A surface In atom (bonded to 5 O, and to F of the adsorbate; 1.2 Å below the adsorbate-free surface's top heavy atom; one of 4 alike) beside reacted MoF6 (split into F5MoO (with O from the slab, on In) and F (on In)) on uncovered (111) face of In₂O₃ in its bixbyite form (surface concentration Γ = 0.56 nm⁻²) was studied in HSE06 ΔSCF on r2SCAN+rVV10 geometries (remark: its lab check passed, but had no case like this; its calibration, in a metal, may not carry over; other products may be lower), where its EB(In 3d5/2) (adsorbate-free surface E_vac = 0, calibrated to one experimental line) equals 449.59 eV.